DFT results

Formula  Space group  System  Functional  Remark  Result
SiSn  Fm3̄m  -  DFT-PBEsol  doubtful  mean density of states in a window of roughly ±0.4 eV centred on E_F 0.605 states/eV per atom
LiRuIn₂  Fm3̄m  neutral V_Li center, supercell size: 32 atoms  r2SCAN+D3(BJ)  -  mean density of states in a window of roughly ±0.4 eV centred on E_F 0.442 states/eV per atom
Pt₁₀Tl₂AsP  Pmmm  -  DFT-PBEsol  -  mean density of states in a window of roughly ±0.4 eV centred on E_F 0.252 states/eV per atom
Mg₄Ag₃Au  Im3̄m  Sn_Mg center, 1 of 16 replaced  DFT-r2SCAN  -  mean density of states in a window of roughly ±0.4 eV centred on E_F 0.277 states/eV per atom
TiTaSi4  F222  neutral Ti vacancy, 48-atom cell  DFT-PBEsol  -  mean density of states in a window of roughly ±0.4 eV centred on E_F 0.295 states/eV per atom
TiInO₃  R3c  -  DFT (LDA)  -  mean density of states in a window of roughly ±0.4 eV centred on E_F 0.368 states/eV per atom
CaMg₉Co₂  P6/mmm  -  DFT-PBEsol  -  mean density of states in a window of roughly ±0.4 eV centred on E_F 0.712 states/eV per atom
TiTa₃Al₂C₂  P3m1  neutral V_Ti center, supercell size: 32 atoms  vdW-DF-C09  -  mean density of states in a window of roughly ±0.4 eV centred on E_F 0.337 states/eV per atom
MgLiNiIn  I4̄m2  -  revTPSS  -  mean density of states in a window of roughly ±0.4 eV centred on E_F 0.413 states/eV per atom
SrCuO2  Cmcm  neutral O vacancy (6-fold site), 32-atom cell  DFT-PBEsol  -  mean density of states in a window of roughly ±0.4 eV centred on E_F 0.220 states/eV per atom
Li₂PtSb  F4̄3m  Bi_Sb center, 1 of 8 replaced  RPBE  -  mean density of states in a window of roughly ±0.4 eV centred on E_F 0.299 states/eV per atom
Cu₃Sn  P6₃/mmc  -  DFT-PBEsol  -  mean density of states in a window of roughly ±0.4 eV centred on E_F 0.269 states/eV per atom
WTi₃Se₅TeS₂  P3m1  -  DFT-PBE  -  mean density of states in a window of roughly ±0.4 eV centred on E_F 0.389 states/eV per atom
TiCoNiSi6  P3m1  neutral Co-on-Si antisite (next to 3 Co, 6 Si and 1 Ti), 36-atom cell  DFT-PBEsol  -  mean density of states in a window of roughly ±0.4 eV centred on E_F 0.406 states/eV per atom
SrGaAl₂As  P3m1  -  vdW-DF  -  mean density of states in a window of roughly ±0.4 eV centred on E_F 0.233 states/eV per atom
SnGe4  I-4m2  Sb substituting for Ge (site 2 of 5), 12.5% Sb  DFT-PBE  -  mean density of states in a window of roughly ±0.4 eV centred on E_F 0.285 states/eV per atom
Si₄GeC₃  P4̄3m  neutral V_Si center, supercell size: 32 atoms  RPBE  -  mean density of states in a window of roughly ±0.4 eV centred on E_F 0.116 states/eV per atom
VW₂NbS₈  Pmm2  Cl_S center (site 3 of 4), 1 of 16 replaced  vdW-DF  -  mean density of states in a window of roughly ±0.4 eV centred on E_F 0.389 states/eV per atom; spin polarization around the Fermi energy -10.16 %
Al₃Cu  Pm3̄m  -  DFT-PBE  -  mean density of states in a window of roughly ±0.4 eV centred on E_F 0.359 states/eV per atom; orientationally averaged unscreened plasma frequency 10.51 eV; bulk resistivity × MFP, directional mean 6.151 10⁻¹⁶ Ω m²
Zr₂Rh  I4/mcm  neutral V_Rh center, supercell size: 24 atoms  DFT-r2SCAN  -  mean density of states in a window of roughly ±0.4 eV centred on E_F 1.244 states/eV per atom
Sn₂S₃Te  P3m1  -  optB88-vdW  -  mean density of states in a window of roughly ±0.4 eV centred on E_F 0.263 states/eV per atom
RuCuAl₄  P4/mmm  -  DFT-PBEsol  -  mean density of states in a window of roughly ±0.4 eV centred on E_F 0.373 states/eV per atom
Sn₂Si₆C₇Ge  P3m1  -  DFT-PBE  -  mean density of states in a window of roughly ±0.4 eV centred on E_F 0.112 states/eV per atom
HfTiSi₄  Amm2  neutral Si_Hf center, supercell size: 30 atoms  DFT-PBE  -  mean density of states in a window of roughly ±0.4 eV centred on E_F 0.290 states/eV per atom
HfNbCN  R3m  Bi_Nb center, 1 of 7 replaced  DFT-PBEsol  -  mean density of states in a window of roughly ±0.4 eV centred on E_F 0.302 states/eV per atom
TaSiC₂  P3m1  -  DFT-PBEsol  -  mean density of states in a window of roughly ±0.4 eV centred on E_F 0.316 states/eV per atom
LaPd₂In  P6₃/mmc  -  DFT-PBEsol  -  mean density of states in a window of roughly ±0.4 eV centred on E_F 0.531 states/eV per atom
SnGeSi  P3̄m1  -  DFT-r2SCAN  -  mean density of states in a window of roughly ±0.4 eV centred on E_F 0.055 states/eV per atom
HfZrFe₄  P6̄m2  -  RPBE  -  mean density of states in a window of roughly ±0.4 eV centred on E_F 0.901 states/eV per atom; spin polarization around the Fermi energy -9.57 %; largest on-site spin moment 1.776 μB
Ga₄B₂P₅Sb  P3m1  Hg_Ga center (site 2 of 4), 1 of 16 replaced  DFT-PBEsol  -  mean density of states in a window of roughly ±0.4 eV centred on E_F 0.100 states/eV per atom
ZrSiO  P4/nmm  neutral V_Zr center, supercell size: 24 atoms  LAK  -  mean density of states in a window of roughly ±0.4 eV centred on E_F 0.157 states/eV per atom
Fe3NiSbAs7  Pm  -  DFT-PBE  -  mean density of states in a window of roughly ±0.4 eV centred on E_F 0.387 states/eV per atom; spin polarization around the Fermi energy 13.60 %; largest on-site spin moment 0.581 μB; mixing enthalpy with respect to P2/m Fe₃NiSb₈ and P2/m Fe₃NiAs₈ 27.96 meV/atom